DFT results

CHfN2Zr2(110) slab [No. 107], 9.2 Å slab by DFT (PBE) → mean distance to the nearest neighbour 2.206 Å, distance between the film's outermost nuclei 7.102 Å, shortest distance between two atoms 2.100 Å
VMo4 [Fmmm], (010) surface, 6.7 Å film by DFT (PBE) → mean distance to the nearest neighbour 2.644 Å, distance between the film's outermost nuclei 4.364 Å, shortest distance between two atoms 2.630 Å
CdCu2O4Sn(010) slab [No. 12], 8.1 Å slab by DFT (PBEsol) → mean distance to the nearest neighbour 1.901 Å, distance between the film's outermost nuclei 6.711 Å, shortest distance between two atoms 1.792 Å
3R-NbSe2 [No. 160], sheet, 3L by PBE+D3(BJ) → mean distance to the nearest neighbour 2.596 Å, height between the outermost atoms 15.86 Å, mean spacing of the layers 6.240 Å
CuPt-ordered InGaSb2 [R3m], (11-20) surface, 4.5 Å film by DFT (PBEsol) → mean distance to the nearest neighbour 2.656 Å, distance between the film's outermost nuclei 3.030 Å, shortest distance between two atoms 2.606 Å
SnPtS2SeTe [Pm], sheet, 1 layer by PBE+D3(BJ) → mean distance to the nearest neighbour 2.534 Å, height between the outermost atoms 3.276 Å, lattice constant a 3.754 Å, lattice constant b 12.88 Å
Al2AsSb [Cm], (010) surface, 10.6 Å film by DFT (PBEsol) → mean distance to the nearest neighbour 2.639 Å, distance between the film's outermost nuclei 8.621 Å, shortest distance between two atoms 2.536 Å
B2 MgY(110) slab [No. 221], 10.8 Å slab by DFT (PBE) → mean distance to the nearest neighbour 3.249 Å, distance between the film's outermost nuclei 8.306 Å, shortest distance between two atoms 3.218 Å
NiIn2 [I4/mcm], (101) surface, 10.3 Å film by DFT (PBEsol) → mean distance to the nearest neighbour 2.601 Å, distance between the film's outermost nuclei 8.962 Å, shortest distance between two atoms 2.543 Å
AuIn4(110) slab [No. 68], 11.4 Å slab by DFT (PBE) → mean distance to the nearest neighbour 2.844 Å, distance between the film's outermost nuclei 10.50 Å, shortest distance between two atoms 2.799 Å
α-Br3Ti, sheet, 2L by PBE+D3(BJ) → mean distance to the nearest neighbour 2.571 Å, height between the outermost atoms 9.235 Å, mean spacing of the layers 6.214 Å
Cu4Zn(110) slab [No. 87], 12.3 Å slab by DFT (PBE) → mean distance to the nearest neighbour 2.527 Å, distance between the film's outermost nuclei 11.19 Å, shortest distance between two atoms 2.467 Å
alpha-Ta(111) slab, 6.6 Å slab by DFT (PBEsol) → mean distance to the nearest neighbour 2.676 Å, distance between the film's outermost nuclei 5.062 Å, shortest distance between two atoms 2.531 Å
B2CLuNi2(100) slab [No. 139], 6.8 Å slab by DFT-LDA → mean distance to the nearest neighbour 1.799 Å, distance between the film's outermost nuclei 5.318 Å, shortest distance between two atoms 1.448 Å
pyrite-type PdSb2(001) slab, 6.5 Å slab by DFT (PBEsol) → mean distance to the nearest neighbour 2.562 Å, distance between the film's outermost nuclei 4.373 Å, shortest distance between two atoms 2.557 Å
S2SeZn3(100) slab [No. 44], 3.8 Å slab by DFT-LDA → mean distance to the nearest neighbour 2.234 Å, distance between the film's outermost nuclei 2.555 Å, shortest distance between two atoms 2.209 Å